First-principles data

Compound; Space group; Case; Theory; Heat of solution of As on N's site [eV]; Heat of solution of As on N's site at saturation [eV]; Change of volume by one atom of As on N's site [Å³]
Ti3HfN4; Cmmm; dilute As solute; r²SCAN; 2.33; 3.71; 14.7